Calculations on PtNiSi₂ (space group Pmc2₁, No. 26) (-2.4% biaxial strain in the (100) plane) with PBE yield a largest Pt–ligand distance in the first coordination shell of 2.796 Å and a strain component in the direction normal to (100) of 2.708 %.